HSE06 predicts that double perovskite CoFeLa2O6 in R-3, rhombohedral (remark: doubtful: it includes the strain energy of another functional's geometry) has an energy of mixing from LaCoO3 and LaFeO3 in the R-3c structure of -37.64 meV/atom.